Calculated properties

Compound, Symmetry, Theory, Remark, Volume [Å³ per atom]
VTa2CN2, Ama2, r²SCAN-L, -, 11.0
ZnCu2CdBa, F222, PBEsol, -, 20.8
La2Zn2GeIn, Amm2, MACE-MPA-0 (machine-learned potential), doubtful: it relaxed to a cell whose proportions differ from the given one's by over 8%, 25.0
In2LaSbTe6, Pm, SCAN+rVV10, -, 36.4